Computed values

| Crystal | Symmetry | System | Functional | Result |
|---|---|---|---|---|
| Zn7Se6Te | R3m, no. 160 | - | r²SCAN | crystallographic density D_x 5.337 g/cc; nearest-neighbor distance averaged over all atoms 2.462 Å; lattice parameter a 4.054 Å; c lattice constant 69.47 Å; mean Zn-site bond distance (CN = 4) 2.483 Å |
| Heusler MnCo2Si | Fm-3m | +3% biaxial strain in the (110) plane | r²SCAN | crystallographic density D_x 7.366 g/cc; nearest-neighbor distance averaged over all atoms 2.407 Å; minimum first-shell distance around Co 2.401 Å; largest Co–ligand distance in the first coordination shell 2.500 Å; perpendicular strain ε_⊥ along the (110) normal -1.943 % |
| ordered GeS0.5Se1.25Te0.25 | P3m1, no. 156 | - | r2SCAN+D3(BJ) | crystallographic density D_x 5.364 g/cc; nearest-neighbor distance averaged over all atoms 2.538 Å; lattice parameter a 3.554 Å; c lattice constant 24.82 Å; mean Ge-site bond distance (CN = 6) 2.560 Å |
| K2YbCl4 | I4/mmm | - | r²SCAN | crystallographic density D_x 2.913 g/cc; nearest-neighbor distance averaged over all atoms 2.773 Å; lattice parameter a 5.307 Å; c lattice constant 15.91 Å; mean K-site bond distance (CN = 9) 3.557 Å |
| silver gallium silicide (AgGaSi5) | P4/mmm, no. 123 | - | r²SCAN | crystallographic density D_x 4.495 g/cc; nearest-neighbor distance averaged over all atoms 2.559 Å; lattice parameter a 3.569 Å; c lattice constant 9.223 Å; mean distance between the Si site and its first-shell neighbors 2.812 Å |
| InSiTe2S | C2 | - | r2SCAN+D3(BJ) | crystallographic density D_x 5.043 g/cc; nearest-neighbor distance averaged over all atoms 2.406 Å; lattice parameter a 6.821 Å; cell parameter along the b axis 11.70 Å; c lattice constant 7.102 Å; conventional-cell β 91.56 degrees |
| Nb-Mo-Co compound NbMoCo2 | Cmmm, no. 65 | - | r²SCAN | crystallographic density D_x 9.639 g/cc; nearest-neighbor distance averaged over all atoms 2.638 Å; lattice parameter a 5.361 Å; cell parameter along the b axis 7.326 Å; c lattice constant 2.691 Å; mean Nb-site bond distance (CN = 12) 2.654 Å |
| Cu2GaBSe4 | I-4, no. 82 | - | r²SCAN | crystallographic density D_x 5.632 g/cc; nearest-neighbor distance averaged over all atoms 2.211 Å; lattice parameter a 5.434 Å; c lattice constant 10.46 Å; mean Ga-site bond distance (CN = 4) 2.423 Å |